IrZnGe (P4/nmm, No. 129) | r2SCAN | volumetric mass density: 11.51 g cm⁻³ | energy above the convex hull of competing phases: 52 meV atom⁻¹ | cohesive energy: 4.41 eV per atom | density of states at the Fermi level: 0.30 per eV per atom
LiFeAs2O7 (P21, No. 4) | r2SCAN+U | atomic volume: 12.9 Å³/atom